DFT results

r2SCAN+D3(BJ)-ATM+SOC predicts that LaSc2Al2 (No. 127) has a theoretical energy band gap of 0.00 eV. r2SCAN meta-GGA gives the Li_{i}× defect in In7AlP8 (No. 42) (32-atom cell) a maximum atomic displacement in the host lattice of 0.083 Å. PET-OMAD-S (machine-learned potential) gives the (0 1 0) face of ScInGa2N4 (No. 12) (7.8 Å film) a specific surface energy of 1.97 J/m2. GGA-PBEsol predicts that Li2BaSrBi2 (C2/m) has a bulk modulus B0 of 31 GPa. BEEF-vdW gives the B_{i}× defect in CaMn2NAs (No. 63) (30-atom cell, from the pure elements) (remark: doubtful: it includes the strain energy of another functional's geometry) a formation energy of 1.93 eV. r2SCAN+SOC gives AgZnBi (No. 12) a DOS within ~0.4 eV of EF of 0.275 states/eV per atom. HSE06 hybrid DFT predicts that a neutral Pt vacancy (site 2 of 4) in Pt9Pd2Sb (P4/mmm) (24-atom cell) has a DOS within ~0.4 eV of EF of 0.779 states/eV per atom. GGA-PBEsol gives the (11-20) face of Au2SnSb (No. 160) (4.1 Å film) a specific surface energy of 0.59 J/m2. r2SCAN meta-GGA gives Ti substituting for Mn in Mn2ZrCSi (Cmcm) (1 in 12) a DOS within ~0.4 eV of EF of 0.510 states/eV per atom, a DOS spin polarization near EF of -1.86 %, a total magnetization of the cell of 14.72 μ_B and a largest single-site spin moment (m_max) of 1.819 μ_B. GGA-PBEsol predicts that HfZrSn2S8 (C2/m) (remark: doubtful: the result may have an error that comes from the set-up or the analysis) has a me* of 0.28 m_e. r2SCAN meta-GGA predicts that the Bi_{S} defect in CsHS (cesium hydrogen sulfide) (No. 87) (1 in 8) has a length of lattice vector a of 8.502 Å, a length of lattice vector c of 9.247 Å, a mean separation between the doped site and its nearest neighbour (NN) of 1.826 Å and a change in average atomic volume of 5.828 %. GGA-PBEsol predicts that a (10-10) film of Y6GaAs2 (about 14 Å thick (on the ordered crystal's own axes), with La for the outermost Y) has a theoretical energy band gap of 0.00 eV.